Calculated properties

We ran LAK on r2SCAN geometries on a Zn atom (bonded to 4 O at 1.92 to 2.07 Å) in amorphous InGaZnO$_{4}$ (a-InGaZnO$_{4}$) (defect-free, quenched sample 5) (remark: such values missed their lab check; a learned potential made the glass) and found that its electric quadrupole interaction constant C_Q(⁶⁷Zn) is -16.3 MHz.